Calculated properties

cubic TaVMoCu (F-43m) by PET-OMat-S (machine-learned potential) -> arithmetic mean of the Voigt and Reuss shear moduli 33.37 GPa, Young's modulus (Voigt–Reuss–Hill average) 94.10 GPa, elastic constant C11 193.0 GPa, elastic constant C12 164.8 GPa, elastic constant C44 58.64 GPa, ν_VRH 0.410